Computed values

| Compound | Space group | Case | Method | Result |
|---|---|---|---|---|
| MoSe₂ | - | 2D sheet, +2.4% in-plane uniaxial strain perpendicular to the shortest lattice vector, other dimensions fixed | GGA-PBEsol | ionization potential 5.42 eV |
| CoPd₃GeSi₃ | Pm, monoclinic | biaxially strained by +1% in the (001) plane | PET-MAD-S 1.6 (machine-learned potential) | V/N 14.4 Å^3/atom |